Calculations on an O atom (bonded to 1 In and 2 Ga at 1.85 to 2.08 Å) in amorphous InGaZnO₄ with a low mass density of 5.24 g cm⁻³ (defect-free, melt-quenched sample 3) with r²SCAN with semicore states (remark: such values missed their lab check; a learned potential made the glass) yield a ¹⁷O NMR quadrupolar coupling parameter C_Q of 6.12 MHz.

Calculations on an O atom (bonded to 1 In and 3 Zn; 3.82 Å from the defect) at an O vacancy holding one H (charge +1; as H on metal; the missing O was bonded to 1 In and 3 Zn; nearest metals Zn at 1.9 Å, Zn at 2.0 Å, In at 2.4 Å, Zn at 2.8 Å and Zn at 3.1 Å) in indium zinc oxide (amorphous, 1 In per 5 Zn) with HSE06 on r²SCAN geometries (remark: such values missed their lab check; a learned potential made the glass) yield a ¹⁷O NMR quadrupolar coupling parameter C_Q of -2.79 MHz.

With LAK on r²SCAN geometries, we obtain for an O atom (bonded to 3 In; 3.24 Å from the defect) at an O vacancy (charge 0; the missing O was bonded to 4 In; nearest metals In at 1.8 Å, In at 2.2 Å, In at 2.9 Å, In at 3.0 Å and In at 3.1 Å) in In₂O₃ (amorphous) (remark: such values missed their lab check; a learned potential made the glass; it may ionize in a larger cell; includes a lasting rearrangement of the glass) a ¹⁷O NMR quadrupolar coupling parameter C_Q of 4.75 MHz.

With HSE06 on r²SCAN geometries, we obtain for an O atom (bonded to 1 In, 1 Ga and 1 Zn; 3.99 Å from the defect) at interstitial H (charge -1; as a hydroxyl; nearest metals Zn at 2.3 Å, Zn at 2.4 Å, Ga at 2.5 Å, Ga at 2.6 Å and In at 2.6 Å) in non-crystalline In–Ga–Zn oxide with [In]:[Ga]:[Zn] = 3:1:1 (remark: such values missed their lab check; a learned potential made the glass; it may ionize in a larger cell; metals trap two of the electrons, and in HSE06 such forms are almost never as stable as charge +1) a ¹⁷O NMR quadrupolar coupling parameter C_Q of 5.24 MHz.

With HSE06 on r²SCAN geometries, we obtain for an O atom (bonded to 2 Ga and 1 Zn; 2.50 Å from the defect) at an O vacancy holding one H (charge -1; as H on metal; the missing O was bonded to 2 In, 1 Ga and 1 Zn; nearest metals In at 2.0 Å, In at 2.2 Å, Ga at 2.2 Å, Zn at 2.3 Å and Ga at 3.5 Å) in non-crystalline In–Ga–Zn oxide with [In]:[Ga]:[Zn] = 1:3:2 (remark: such values missed their lab check; a learned potential made the glass; metals trap two of the electrons, and in HSE06 such forms are almost never as stable as charge +1; the sign means little, as η is near 1) a ¹⁷O NMR quadrupolar coupling parameter C_Q of 3.25 MHz.

With HSE06 on r²SCAN geometries, we obtain for an O atom (bonded to 3 Ga; 3.27 Å from the defect) at an O vacancy holding two H (charge +2; as one H on metal and a hydroxyl; the missing O was bonded to 3 Ga; nearest metals Ga at 1.6 Å, Ga at 2.0 Å, Ga at 2.3 Å, Zn at 3.1 Å and Ga at 3.2 Å) in gallium zinc oxide (amorphous, 2 Ga per 1 Zn) (remark: such values missed their lab check; a learned potential made the glass) a ¹⁷O NMR quadrupolar coupling parameter C_Q of 5.18 MHz.

With LAK on r²SCAN geometries, we obtain for an O atom (bonded to 1 In and 2 Zn; 3.54 Å from the defect) at an O vacancy (charge +2; the missing O was bonded to 1 In, 1 Ga and 2 Zn; nearest metals Zn at 2.6 Å, Zn at 2.9 Å, Ga at 3.1 Å, In at 3.1 Å and In at 3.4 Å) in amorphous In-Ga-Zn oxide (In:Ga:Zn = 3:1:2) (remark: such values missed their lab check; a learned potential made the glass; includes a lasting rearrangement of the glass) a ¹⁷O NMR quadrupolar coupling parameter C_Q of 3.19 MHz.

With LAK on r²SCAN geometries, we obtain for an O atom (bonded to 3 In and 1 Zn; 2.72 Å from the defect) at interstitial H (charge +1; as a hydroxyl; nearest metals Zn at 2.3 Å, Zn at 2.5 Å, In at 2.5 Å, In at 2.7 Å and In at 2.9 Å) in non-crystalline In–Ga–Zn oxide with [In]:[Ga]:[Zn] = 5:1:6 (remark: such values missed their lab check; a learned potential made the glass; the sign means little, as η is near 1) a ¹⁷O NMR quadrupolar coupling parameter C_Q of 1.38 MHz.

Calculations on an O atom (bonded to 2 In and 1 Ga; 2.53 Å from the defect) at an O vacancy holding one H (charge -1; as H on metal; the missing O was bonded to 1 In and 2 Ga; nearest metals Ga at 1.8 Å, In at 2.1 Å, Ga at 2.7 Å, In at 3.2 Å and Zn at 3.3 Å) in non-crystalline In–Ga–Zn oxide with [In]:[Ga]:[Zn] = 2:1:1 with DFT (r2SCAN) (remark: such values missed their lab check; a learned potential made the glass; it may ionize in a larger cell; metals trap two of the electrons, and in HSE06 such forms are almost never as stable as charge +1; includes a lasting rearrangement of the glass) yield a ¹⁷O NMR quadrupolar coupling parameter C_Q of 5.13 MHz and a η_Q of 0.72.

With DFT (r2SCAN), we obtain for an O atom (neighbours Ga at 1.82 Å (which has 4 O), Ga at 1.90 Å (4 O), In at 2.25 Å (5 O), In at 2.56 Å (7 O); 2.57 Å from the defect) at an O vacancy (charge +2; the missing O was bonded to 2 In and 1 Ga; nearest metals Ga at 2.5 Å, In at 2.5 Å, In at 2.6 Å, Ga at 2.7 Å and In at 3.4 Å) in indium gallium oxide (amorphous, 1 In per 1 Ga) (remark: such values missed their lab check; a learned potential made the glass) a ¹⁷O NMR quadrupolar coupling parameter C_Q of 4.76 MHz and a η_Q of 0.35.

Calculations on an O atom (bonded to 3 In at 2.04 to 2.07 Å) in non-crystalline In–Ga–Zn oxide with [In]:[Ga]:[Zn] = 2:2:1 (defect-free, melt-quenched sample 2) with DFT (r2SCAN) (remark: such values missed their lab check; a learned potential made the glass) yield a ¹⁷O NMR quadrupolar coupling parameter C_Q of 3.97 MHz and a η_Q of 0.53.

With LAK on r²SCAN geometries, we obtain for an O atom (bonded to 2 In and 2 Zn; 3.05 Å from the defect) at an O vacancy (charge 0; the missing O was bonded to 1 Ga and 3 Zn; nearest metals Ga at 1.4 Å, Zn at 1.7 Å, Zn at 2.0 Å, Zn at 2.2 Å and In at 2.9 Å) in non-crystalline In–Ga–Zn oxide with [In]:[Ga]:[Zn] = 1:1:2 (remark: such values missed their lab check; a learned potential made the glass) a ¹⁷O NMR quadrupolar coupling parameter C_Q of 1.87 MHz.

With LAK on r²SCAN geometries, we obtain for an O atom (bonded to 2 In and 2 Zn; 2.57 Å from the defect) at an O vacancy (charge +2; the missing O was bonded to 4 In; nearest metals In at 2.1 Å, In at 2.2 Å, In at 2.4 Å, In at 2.8 Å and Zn at 3.0 Å) in indium zinc oxide (amorphous, 1 In per 2 Zn) (remark: such values missed their lab check; a learned potential made the glass; includes a lasting rearrangement of the glass) a ¹⁷O NMR quadrupolar coupling parameter C_Q of 3.55 MHz.

Calculations on an O atom (bonded to 4 In; to 3 In without the defect; 2.47 Å from the defect) at interstitial H (charge -1; as H on metal; nearest metals In at 1.8 Å, In at 2.0 Å, Ga at 2.4 Å, In at 2.9 Å and In at 3.5 Å) in indium gallium oxide (amorphous, 3 In per 1 Ga) with LAK on r²SCAN geometries (remark: such values missed their lab check; a learned potential made the glass; usually not the lowest form at this charge; includes a lasting rearrangement of the glass) yield a ¹⁷O NMR quadrupolar coupling parameter C_Q of 3.30 MHz.

With LAK on r²SCAN geometries, we obtain for an O atom (bonded to 3 In and 1 Zn; 3.77 Å from the defect) at an O vacancy (charge 0; the missing O was bonded to 4 In; nearest metals In at 2.2 Å, In at 2.2 Å, In at 2.4 Å, In at 2.4 Å and In at 3.1 Å) in amorphous In-Ga-Zn oxide (In:Ga:Zn = 4:2:3) (remark: such values missed their lab check; a learned potential made the glass) a ¹⁷O NMR quadrupolar coupling parameter C_Q of 3.65 MHz.

Calculations on an O atom (bonded to 4 Zn; 3.01 Å from the defect) at an O vacancy holding one H (charge +1; as H on metal; the missing O was bonded to 1 In and 3 Zn; nearest metals Zn at 1.7 Å, In at 2.2 Å, Zn at 2.4 Å, Zn at 2.5 Å and In at 3.3 Å) in indium zinc oxide (amorphous, 1 In per 1 Zn) with LAK on r²SCAN geometries (remark: such values missed their lab check; a learned potential made the glass) yield a ¹⁷O NMR quadrupolar coupling parameter C_Q of 2.63 MHz.

With DFT (r2SCAN), we obtain for an O atom (bonded to 3 In and 1 Ga; 3.21 Å from the defect) at an O vacancy holding one H (charge +1; as H on metal; the missing O was bonded to 3 In; nearest metals In at 2.1 Å, In at 2.2 Å, In at 2.3 Å, In at 3.5 Å and In at 3.8 Å) in non-crystalline In–Ga–Zn oxide with [In]:[Ga]:[Zn] = 10:1:1 (remark: such values missed their lab check; a learned potential made the glass) a ¹⁷O NMR quadrupolar coupling parameter C_Q of -2.12 MHz and a η_Q of 0.51.

Calculations on an O atom (neighbours Ga at 1.89 Å (which has 5 O), Ga at 1.89 Å (4 O), Ga at 2.00 Å (4 O); 3.71 Å from the defect) at an O vacancy holding two H (charge 0; as two H on metals; the missing O was bonded to 2 Ga and 1 Zn; nearest metals Ga at 1.8 Å, Zn at 1.9 Å, Ga at 2.2 Å, Zn at 3.2 Å and Ga at 3.2 Å) in amorphous Ga-Zn oxide (Ga:Zn = 1:1) with HSE06 on r²SCAN geometries (remark: such values missed their lab check; a learned potential made the glass) yield a ¹⁷O NMR quadrupolar coupling parameter C_Q of 5.13 MHz and a η_Q of 0.32.

With DFT (r2SCAN), we obtain for an O atom (bonded to 4 In; 3.64 Å from the defect) at an O vacancy holding one H (charge +1; as H on metal; the missing O was bonded to 2 In and 2 Zn; nearest metals Zn at 1.7 Å, In at 2.5 Å, In at 2.7 Å, Zn at 2.8 Å and Ga at 3.1 Å) in non-crystalline In–Ga–Zn oxide with [In]:[Ga]:[Zn] = 5:1:3 (remark: such values missed their lab check; a learned potential made the glass; includes a lasting rearrangement of the glass; the sign means little, as η is near 1) a ¹⁷O NMR quadrupolar coupling parameter C_Q of 1.18 MHz and a η_Q of 0.92.

Calculations on an O atom (bonded to 4 Ga; to 3 Ga without the defect; 2.87 Å from the defect) at interstitial H (charge -1; as H on metal; nearest metals Ga at 1.5 Å, Zn at 1.7 Å, Ga at 2.9 Å, Ga at 3.3 Å and Ga at 3.4 Å) in non-crystalline In–Ga–Zn oxide with [In]:[Ga]:[Zn] = 1:4:1 with DFT (r2SCAN) (remark: such values missed their lab check; a learned potential made the glass; usually not the lowest form at this charge) yield a ¹⁷O NMR quadrupolar coupling parameter C_Q of 4.55 MHz and a η_Q of 0.23.

With HSE06 on r²SCAN geometries, we obtain for an O atom (bonded to 3 In; 2.92 Å from the defect) at interstitial H (charge -1; as H on metal; nearest metals Zn at 1.7 Å, In at 2.1 Å, Ga at 2.2 Å, In at 3.2 Å and In at 3.7 Å) in non-crystalline In–Ga–Zn oxide with [In]:[Ga]:[Zn] = 4:1:1 (remark: such values missed their lab check; a learned potential made the glass; usually not the lowest form at this charge; includes a lasting rearrangement of the glass) a ¹⁷O NMR quadrupolar coupling parameter C_Q of 3.52 MHz.

Calculations on an O atom (bonded to 2 In and 2 Zn at 1.96 to 2.19 Å) in non-crystalline In–Ga–Zn oxide with [In]:[Ga]:[Zn] = 1:1:4 (defect-free, melt-quenched sample 3) with r²SCAN with semicore states (remark: such values missed their lab check; a learned potential made the glass) yield a ¹⁷O NMR quadrupolar coupling parameter C_Q of -2.51 MHz.

Calculations on an O atom (bonded to 3 Ga at 1.85 to 1.92 Å) in indium gallium oxide (amorphous, 1 In per 5 Ga) (defect-free, melt-quenched sample 2) with DFT (r2SCAN) (remark: such values missed their lab check; a learned potential made the glass) yield a ¹⁷O NMR quadrupolar coupling parameter C_Q of 4.01 MHz and a η_Q of 0.60.

Calculations on an O atom (bonded to 3 In and 1 Zn; 3.14 Å from the defect) at interstitial H (charge -1; as a hydroxyl; nearest metals In at 2.6 Å, Zn at 2.7 Å, In at 2.7 Å, In at 2.7 Å and Zn at 2.8 Å) in amorphous In-Zn oxide (In:Zn = 2:1) with DFT (r2SCAN) (remark: such values missed their lab check; a learned potential made the glass; it may ionize in a larger cell; metals trap two of the electrons, and in HSE06 such forms are almost never as stable as charge +1) yield a ¹⁷O NMR quadrupolar coupling parameter C_Q of -1.75 MHz and a η_Q of 0.80.